Simulation summary

ordered Cd₀.₇₅Zn₀.₂₅S₀.₇₅Se₀.₂₅ (R3m), +2.4% biaxial strain in the (10-10) plane
functional: PBEsol+D3
energy difference ΔE with respect to the unstrained lattice: 7.366 meV per atom
avg. in-plane stress (+ = tension): 2.149 GPa